Simulation summary

Compound & Symmetry & Method & Remark & Result \\
\hline
Na$_2$CuTaS$_4$ & I-42m & TASK & - & orientationally averaged effective hole mass (harmonic average) 2.034 m₀ \\
In$_3$GaSe$_4$I$_4$ & P1 & rVV10 & - & orientationally averaged effective hole mass (harmonic average) 0.379 m₀; Hill shear modulus 7.95 GPa; isotropic Young's modulus in the Voigt–Reuss–Hill (VRH) scheme 20.89 GPa; highest zone-center phonon frequency of the computed cell 230.2 cm^-1; formation energy referenced to the C2/m phases of GaSeI and InSeI 3.499 meV/atom; ν$_{VRH}$ 0.315 \\
SnSc$_4$Se$_7$ & P-3m1 & LDA (VWN) & - & orientationally averaged effective hole mass (harmonic average) 0.628 m₀ \\
Ca$_4$Se$_3$Te & I4/mmm & PBEsol & - & orientationally averaged effective hole mass (harmonic average) 0.356 m₀; Hill shear modulus 31.68 GPa; isotropic Young's modulus in the Voigt–Reuss–Hill (VRH) scheme 77.99 GPa; single-crystal elastic constant C11 109.6 GPa; single-crystal elastic constant C12 16.97 GPa \\
K$_3$PS$_3$ & R3m & MS0 & - & orientationally averaged effective hole mass (harmonic average) 5.943 m₀ \\
CdGe$_2$O$_5$ & C2/c & r2SCAN & doubtful & orientationally averaged effective hole mass (harmonic average) 3.156 m₀ \\
BeLi$_2$Br$_4$ & I-42m & SCAN+rVV10 & doubtful & orientationally averaged effective hole mass (harmonic average) 2.345 m₀ \\
Zn$_3$HgS$_2$Se$_2$ & C2 & r2SCAN & - & orientationally averaged effective hole mass (harmonic average) 0.283 m₀; highest zone-center phonon frequency of the computed cell 307.8 cm^-1; formation energy referenced to the I-42d phases of Hg$_2$SSe and Zn$_2$SSe 8.859 meV/atom \\
MgMn2Se2Te & Imm2 & r²SCAN+rVV10 & not the ground state & orientationally averaged effective hole mass (harmonic average) 0.337 m₀; largest local spin magnetic moment μ$_{spin}$ 4.508 Bohr magnetons \\
Sr2CP2BrI & Cm & r2SCAN & - & orientationally averaged effective hole mass (harmonic average) 0.677 m₀ \\
MgZnSb$_2$O$_7$ & C2 & PBEsol+D3(BJ) & doubtful & orientationally averaged effective hole mass (harmonic average) 3.574 m₀ \\
Cs$_2$CdSnI$_6$ & Fm-3m & PBEsol & - & orientationally averaged effective hole mass (harmonic average) 0.395 m₀; Hill shear modulus 8.69 GPa; isotropic Young's modulus in the Voigt–Reuss–Hill (VRH) scheme 22.85 GPa; single-crystal elastic constant C11 39.15 GPa; single-crystal elastic constant C12 11.22 GPa \\